{"compound": "HfTi2N3", "space_group": "C2/m", "system": "Immm order", "method": "PBE", "calculated electronic band gap [eV]": 0.00}
{"compound": "Li1 Na1 O6 Ta2", "space_group": "R32, no. 155", "method": "PBE", "calculated electronic band gap [eV]": 3.04}